crystal	theory	remark	result
CH3CH adsorbate on Mo(110)	r2SCAN+rVV10//rev-vdW-DF2	the same calculation in rev-vdW-DF2 missed its lab check	formation energy (against CH4(g) and H2(g)) 0.81 eV
Ru(cyclo-CCHCHCHCH)(C2H5)(CO)2 adsorbed on the Ru(10-15) surface	optB88-vdW//rev-vdW-DF2	the same calculation in rev-vdW-DF2 missed its lab check	formation energy (against Ru(s), CH4(g), H2O(g) and H2(g)) 6.90 eV